Computed values

| formula | space group | functional | γ_surf [J/m2] |
|---|---|---|---|
| Pb3Zr5(10-10) slab | P6_3/mcm | r2SCAN+rVV10 | 1.6 |